Calculated properties

| crystal | symmetry | case | method | remark | result |
|---|---|---|---|---|---|
| Cd3Zn3Se5Te | Cm | In_{Cd} center (site 2 of 3), 1-in-9 replacement | r²SCAN+rVV10+SOC | doubtful: it includes the strain energy of another functional's geometry | substitutional energy 1.20 eV |
| BaTeSe | Imm2 | - | r²SCAN+SOC | doubtful: it includes the strain energy of another functional's geometry | formation energy -1.49 eV atom⁻¹ |